Compound & Case & Functional & Remark & Result \\
\hline
free-standing ($\bar{1}$01) slab of monoclinic (P21/c) HfO$_2$ with 8 cation layers & uncapped, biaxial strain: +3% & HSE06 on r2SCAN+rVV10 geometries & not checked against measurements; the k-mesh can miss a band edge & electron affinity from the bulk CBM, averaged over both surfaces 1.51 eV \\
slab model of the orthorhombic Pca21 ZrO$_2$ (001) surface (free-standing, 12 cation layers) & polar direction c, 27 Å² surface cell with 1 H⁺ attached to the negative face and 1 OH⁻ to the positive face & one-shot HSE06 on r2SCAN+rVV10 orbitals and geometries & not checked against measurements; sensitive to the arrangement of H; the k-mesh can miss a band edge & E$_{vac}$ − E$_{CBM}$(bulk) at the positive polar face 2.04 eV; electron affinity E$_{vac}$ − E$_C$ (bulk E$_C$, surface with negative bound polarization charge) 1.68 eV \\
slab model of the orthorhombic Pca21 Hf$_{0.5}$Zr$_{0.5}$O$_2$ (100) surface (free-standing, 6 cation layers) & P ∥ c, alt. Hf/Zr planes, O swapped for NH on both sides, 2 per side per 26 Å² & one-shot HSE06 on r2SCAN+rVV10 orbitals and geometries & not checked against measurements; sensitive to the arrangement of H; the k-mesh can miss a band edge & E$_{vac}$ − E$_{CBM}$(bulk) at the positive polar face 0.86 eV; electron affinity E$_{vac}$ − E$_C$ (bulk E$_C$, surface with negative bound polarization charge) 1.03 eV \\
a free-standing (11-20) film of 4 cation layers cut from α (corundum, R-3c) Al2O3 & indexed on a 4.8 × 4.8 × 13.0 Å cell, bare & r2SCAN+rVV10 & not checked against measurements; the k-mesh can miss a band edge & electron affinity from the bulk CBM, averaged over both surfaces 1.70 eV \\